DFT results

We ran AM05 on K2In (P6/mmm) and found that its ΘD (elastic) is 123.9 K.

We ran DFT-r2SCAN on ZrVMo2N4 (P2/m, monoclinic) (P2/m order with 67% unlike pairs) and found that its calculated bandgap energy is 0.00 eV.

We ran DFT-PBEsol on Fe2Se3 (R-3) (spins ferromagnetic) and found that its V/N is 16.1 Å3/atom.

We ran DFT-r2SCAN on Rb2CoF4 (I4/mmm, tetragonal) (-1% uniaxial strain along [110]) and found that its DOS within ~0.2 eV of EF is 0.603 states/eV per atom, its electron spin polarization in an energy window around EF is -100 %, its maximum site-projected spin moment is 2.748 μB and its axial stress under uniaxial loading (tensile positive) is -0.743 GPa.

We ran DFT-PBEsol on Ba2Pt2Pd2As3 (I-4m2, tetragonal) and found that its frequency of the lowest Γ-point optical mode (negative values denote imaginary frequencies) is 55.82 cm^-1.

We ran DFT-PBEsol on Pd3Te8 (R-3) (+0.8% uniaxial strain along [0001]) and found that its V/N is 24.6 Å3/atom.

We ran EV93 on C18H8B2N4O4 (P-1, triclinic) (at 2 GPa) (remark: doubtful) and found that its electron effective mass m* is 2.44 m_e.

We ran PET-OMat-S (machine-learned potential) on Ti2VAu (P4_2/mmc, tetragonal) and found that its elastic stiffness constant C44 is 65.57 GPa, its Poisson's ratio (Hill) is 0.284, its aggregate compressional wave velocity VP is 5.231 km s⁻¹, its S-wave velocity of the polycrystalline material is 2.872 km s⁻¹ and its ΘD (elastic) is 378.9 K.